DFT results

Sc<sub>4</sub>Pd<sub>3</sub>Au [Pm] by PBEsol => density of states within about 0.2 eV of the Fermi energy 0.660 states/eV per atom
Sc3CoGa3Ge2 [P-62m], +1.5% uniaxial strain along [1-100], other dimensions held by r2SCAN => density of states within about 0.2 eV of the Fermi energy 0.298 states/eV per atom, strain energy 2.136 meV atom⁻¹, longitudinal stress in uniaxial tension (+) or compression (−) 2.679 GPa
Zr<sub>2</sub>IrRu<sub>3</sub> [R-3m], biaxially strained by -0.75% in the (0001) plane by PBEsol (remark: doubtful: the average over energy may be far from the value at the Fermi level itself, and can even change the other way) => density of states within about 0.2 eV of the Fermi energy 1.088 states/eV per atom
Sc<sub>5</sub>Ag<sub>4</sub>Sn [P4/mmm], cell parameters taken from Sc<sub>5</sub>Ag<sub>4</sub>Al by r²SCAN+SOC (remark: doubtful: the average over energy may be far from the value at the Fermi level itself, and can even change the other way) => density of states within about 0.2 eV of the Fermi energy 0.771 states/eV per atom
tetrataenite (NiFe), +3.38% [100]/[001] shear strain by PBEsol => density of states within about 0.2 eV of the Fermi energy 0.648 states/eV per atom, Fermi-surface average of v<sub>F</sub> 4.482 10⁵ m/s, spin polarization near the Fermi level -31.36 %, largest on-site spin moment 2.531 μB, strain energy 5.645 meV atom⁻¹, tangential stress 4.926 GPa; vs experiment: unstrained Fe0.5Ni0.5 (alloy, Fm-3m): ordered moment 2.6 μB (for Fe, neutron diffraction and magnetometry)
YPd [Pm-3m] by sX-LDA => density of states within about 0.2 eV of the Fermi energy 0.567 states/eV per atom, Fermi-surface average of v<sub>F</sub> 7.704 10⁵ m/s
η-AuSn<sub>4</sub> [Ccce], +2% axial strain in the [010] direction by mBEEF => density of states within about 0.2 eV of the Fermi energy 0.425 states/eV per atom
Sn<sub>3</sub>S<sub>2</sub>Se<sub>2</sub>Te<sub>2</sub> [P3m1], cell parameters taken from Pt<sub>3</sub>S<sub>2</sub>Se<sub>2</sub>Te<sub>2</sub> by rev-vdW-DF2 => density of states within about 0.2 eV of the Fermi energy 0.351 states/eV per atom